Simulation summary

Ga4Se3S (R3m) / PET-OMat-S+D3(BJ) (machine-learned potential) / lowest optical phonon at the zone centre (negative if imaginary): 19.27 cm⁻¹
Al2AsSb (R3m), +2.4% biaxial strain in the (10-10) plane / GGA-PBE / lowest optical phonon at the zone centre (negative if imaginary): 61.52 cm⁻¹
Na6SbBi (P-6m2, #187), +2% uniaxial deformation along [0001], cell otherwise fixed / DFT-LDA / lowest optical phonon at the zone centre (negative if imaginary): 39.78 cm⁻¹
double perovskite Ba2InNbO6 / GGA-PBEsol / lowest optical phonon at the zone centre (negative if imaginary): -38.71 cm⁻¹ / mean electronic relative permittivity: 4.926 / long-wavelength refractive index (mean over directions): 2.219 / birefringence (extraordinary less ordinary index): 0.000
NbSe2, freestanding sheet, under an in-plane biaxial strain of -0.75% / GGA-PBE / lowest optical phonon at the zone centre (negative if imaginary): 125.4 cm⁻¹
CoRuGeSi (P4mm, #99) / PET-OMat-S (machine-learned potential) / lowest optical phonon at the zone centre (negative if imaginary): 121.1 cm⁻¹
ordered TiTe0.25Se0.75 (P-6m2, #187) / SevenNet-0 (machine-learned potential) / lowest optical phonon at the zone centre (negative if imaginary): 73.13 cm⁻¹
MnPt4 (I4/mmm) / PET-OMat-S (machine-learned potential) / lowest optical phonon at the zone centre (negative if imaginary): 57.09 cm⁻¹
In2AlN2As (P3m1) / PBE+D3 / lowest optical phonon at the zone centre (negative if imaginary): 33.97 cm⁻¹
NaNO2 (Imm2), +0.8% uniaxial strain along [010] / GGA-PBEsol / lowest optical phonon at the zone centre (negative if imaginary): 126.4 cm⁻¹
Cu6PbO5 (I4mm, #107) / MACE-MPA-0 (machine-learned potential) / lowest optical phonon at the zone centre (negative if imaginary): -109.4 cm⁻¹
SiO2 (I41/amd), -0.8% uniaxial strain along [100] / BKS (force field) / lowest optical phonon at the zone centre (negative if imaginary): 393.7 cm⁻¹
K5NaSe3 (P-62m) / SevenNet-l3i5 (machine-learned potential) / lowest optical phonon at the zone centre (negative if imaginary): -25.54 cm⁻¹
trigonal Te, uniaxial strain ∥ [11-20]: -0.75% / DFT-LDA / lowest optical phonon at the zone centre (negative if imaginary): 78.60 cm⁻¹
Mo2Se3Te (P3m1), -1.5% uniaxial strain along [11-20], other dimensions held / PBE+D3(BJ) / lowest optical phonon at the zone centre (negative if imaginary): 31.22 cm⁻¹
Ti2Nb3CN4 (Immm, #71) / PET-OMAD-S (machine-learned potential) / lowest optical phonon at the zone centre (negative if imaginary): 107.9 cm⁻¹
Al5Co2MnNi2 (P4/mmm, #123) / MACE-MPA-0 (machine-learned potential) / lowest optical phonon at the zone centre (negative if imaginary): 93.19 cm⁻¹
fluorite ZrO2 / rigid-ion Morse (force field) / lowest optical phonon at the zone centre (negative if imaginary): 435.8 cm⁻¹
ordered Hf0.5Zr0.5N (P4/mmm, #123), under 9 GPa / SevenNet-0 (machine-learned potential) / lowest optical phonon at the zone centre (negative if imaginary): 25.35 cm⁻¹
ordered InGa0.5Al0.5O3 (R3, #146) / GGA-PBEsol / lowest optical phonon at the zone centre (negative if imaginary): 140.3 cm⁻¹ / mean electronic relative permittivity: 4.440 / long-wavelength refractive index (mean over directions): 2.107 / birefringence (extraordinary less ordinary index): -0.062
tetragonal PbTiO3 (P4mm) / GGA-PBE / lowest optical phonon at the zone centre (negative if imaginary): 94.91 cm⁻¹ / mean electronic relative permittivity: 6.148 / long-wavelength refractive index (mean over directions): 2.480 [observed: electronic permittivity = 7 (300 K), refractive index = 2.75 (tetragonal, at 589 nm)]
ScAl2N3 (P63mc, #186) / r²SCAN / lowest optical phonon at the zone centre (negative if imaginary): 75.04 cm⁻¹ / mean electronic relative permittivity: 5.060 / long-wavelength refractive index (mean over directions): 2.249 / birefringence (extraordinary less ordinary index): -0.014
WMo2N3 (P-3m1) / SevenNet-0 (machine-learned potential) / lowest optical phonon at the zone centre (negative if imaginary): 51.09 cm⁻¹
FePdB (Cm, #8) / MACE-MPA-0 (machine-learned potential) / lowest optical phonon at the zone centre (negative if imaginary): 78.66 cm⁻¹
Sn3Si2GeSe12 (P2, #3), under 2.5 GPa / GGA-PBE / lowest optical phonon at the zone centre (negative if imaginary): -35.66 cm⁻¹
Si (Ia-3) / GGA-PBE / lowest optical phonon at the zone centre (negative if imaginary): 155.1 cm⁻¹
ordered Sc0.5Ga0.5N (R-3m, #166) / GGA-PBEsol / lowest optical phonon at the zone centre (negative if imaginary): 134.1 cm⁻¹ / mean electronic relative permittivity: 8.984
cooperite (PtS) / SevenNet-0 (machine-learned potential) / lowest optical phonon at the zone centre (negative if imaginary): 69.86 cm⁻¹
InGaAlSb3 (Imm2, #44), (100)-plane biaxial strain: -2% / PET-OMat-S (machine-learned potential) / lowest optical phonon at the zone centre (negative if imaginary): 42.29 cm⁻¹
wurtzite Si0.5Ge0.5 (P63mc, #186), uniaxial strain ∥ [11-20]: -3% / PW91 / lowest optical phonon at the zone centre (negative if imaginary): 68.26 cm⁻¹
tetragonal MgF2 / MACE-MPA-0 (machine-learned potential) / lowest optical phonon at the zone centre (negative if imaginary): 101.5 cm⁻¹
cubic WO3, uniaxial strain ∥ [110]: -3% / vdW-DF-C09 / lowest optical phonon at the zone centre (negative if imaginary): -263.7 cm⁻¹